Calculated properties

Within DFT-LDA, Pb2MgSnTe4 (space group R3m) (biaxially strained by -1% in the (11-20) plane) is found to have a total energy per atom referenced to zero strain of 1.788 meV/atom and an avg. in-plane stress (+ = tension) of -0.945 GPa.